| compound | space group | functional | result |
|---|---|---|---|
| monoclinic K3CaPu2O6 | C2/m | r²SCAN+U | absolute value of the spin moment μS at the Pu site (SOC included) 3.86 μB; net spin magnetic moment including spin–orbit interaction 8.70 μB per formula unit |
| Hf2CrNi9 | P4/mmm | r2SCAN | absolute value of the spin moment μS at the Cr site (SOC included) 2.61 μB; net spin magnetic moment including spin–orbit interaction 2.37 μB per formula unit |